Computed values

CsRbAg2SSe (Pm); r²SCAN; volume per atom 37 Å^3/atom
AsCuZn (Cmc21), substitutional silicon on the arsenic site, 1 in every 8 substituted; MS1; near-Fermi-level density of states (DOS, window half-width ≈ 0.4 eV) 0.109 states/eV per atom
AlLa3O6 (Cmc21), substitutional phosphorus on the oxygen site (site 3 of 4), 1 in every 24 substituted; HSE06; ΔE_sub 6.5 eV
Ag4AuSn (C2/m); mTASK; near-Fermi-level density of states (DOS, window half-width ≈ 0.4 eV) 0.245 states/eV per atom
InAlCl6 (C2), sheet, 3 layers; HSE06+D3; mean nearest-neighbour (NN) spacing 2.354 angstrom; vertical distance between the top and bottom atoms 14.95 angstrom; mean interlayer distance 6.101 angstrom
Pt4S3Se7V (Cm), substitutional bismuth on the platinum site (site 4 of 4), 25% Bi substitution; HSE12s; total magnetization of the cell 1.603 μB; largest single-site spin moment (m_max) 1.934 μB
Ba9K9Sb8Te (P1), intermediate pair; optB88-vdW (remark: doubtful: it includes the strain energy of another functional's geometry); pair interaction energy (negative = attractive) 0.227 eV
LiSrP (P63/mmc); HSE06; calculated widest DOS gap near the Fermi level E_F 2.076 eV; calculated highest occupied to lowest unoccupied eigenvalue gap 2.076 eV
NaAuO2 (Cmcm), (100) surface, 5.4 Å film; PBEsol; EA 4.0 eV
CoPdPtV (I-4m2), substitutional iron on the cobalt site, 1 in every 8 substituted; r²SCAN (remark: doubtful); ΔE_sub -0.2 eV
Zn5SSe2Te2 (I-4m2), (100) surface, 4.1 Å film; HSE06; surface energy σ 0.2 J m-2
zinc-blende SnC (F-43m); PBEsol; volume per atom 16 Å^3/atom
CrPS3Te (C2/m); r²SCAN; CBM effective mass 0.61 m₀
Al2Ga2InN5 (I4mm), (1 1 0) face, film thickness 4.3 Å; r²SCAN; calculated energy gap 1.0 eV
Ag4Ge2S4SeTe (Cm); PBEsol; E_form -0.2 eV per atom
cobalt phosphosulfide (CoPS) (Pca21), (1 0 0) face, film thickness 10.7 Å; LDA (remark: doubtful: it includes the strain energy of another functional's geometry); surface energy σ 1.7 J m-2
AlCu2S3 (Cm); PET-OMat-S (machine-learned potential); volume per atom 18 Å^3/atom
CuScY, slab cut parallel to the (110) plane, thickness: approx. 12 Å, indexing: ordered cell, substitution: Ag for outermost Cu; r²SCAN; near-Fermi-level density of states (DOS, window half-width ≈ 0.2 eV) 1.360 states/eV per atom
PtS6Zr2 (P-3m1), substitutional gallium on the platinum site, 1 in every 4 substituted; rVV10; ΔE_sub 0.2 eV
Cu2SbTi (P4/mmm); r2SCAN+D3(BJ)-ATM; near-Fermi-level density of states (DOS, window half-width ≈ 0.4 eV) 0.445 states/eV per atom
CoNa3O2 (P42/mnm), (1 0 0) face, film thickness 4.6 Å; r²SCAN (remark: doubtful: the cells may be in different spin or electronic states, so their differences needn't come from the stated change); surface energy σ 0.5 J m-2
H6K2NiPd (P-3m1), (11-20) face, film thickness 11.2 Å; r²SCAN; film thickness t from the outermost nuclear positions 10.09 angstrom; minimum nearest-neighbour distance 1.557 angstrom
BiYZr (P4/nmm), (1 0 0) face, film thickness 10.8 Å; PBEsol; calculated energy gap 0.0 eV
Pt3S4Se4V, 2D form; HSE06; calculated widest DOS gap near the Fermi level E_F 1.053 eV; calculated highest occupied to lowest unoccupied eigenvalue gap 1.053 eV; largest single-site spin moment (m_max) 1.229 μB